First-principles data

gaseous Ta(SH)3, name: tris(sulfanyl)tantalum by ωB97M-V//ωB97X-D3(BJ) (remark: a ground state's spin is unsure; the neutral has a lower form) => electronic energy of the triplet relative to the singlet 0.05 eV
gaseous TaFCl3⁻, singlet, anion of: trichlorofluorotantalum by r2SCAN-D4//ωB97X-D3(BJ) => electronic energy of the triplet relative to the singlet 0.26 eV
gaseous IrOF, name: fluorooxoiridium by B2GP-PLYP-D3(BJ)//ωB97X-D3(BJ) => electronic energy of the triplet relative to the singlet 1.09 eV
gaseous Ir(CO)(PH3)⁺, singlet, cation of: carbonyl(phosphine)iridium by ωB97M-V//ωB97X-D3(BJ) => electronic energy of the triplet relative to the singlet 0.22 eV
gaseous Mo(NH2)4, name: tetraamidomolybdenum by B2GP-PLYP-D3(BJ)//ωB97X-D3(BJ) => electronic energy of the triplet relative to the singlet 0.34 eV
gaseous Te(NMe2)⁺, singlet, cation of: (dimethylamido)tellurium by ωB97M-V//ωB97X-D3(BJ) (remark: spin-contaminated) => electronic energy of the triplet relative to the singlet 0.15 eV
gaseous La(OMe)2⁻, singlet, anion of: dimethoxolanthanum by PBE0-D3(BJ)//ωB97X-D3(BJ) => electronic energy of the triplet relative to the singlet 0.35 eV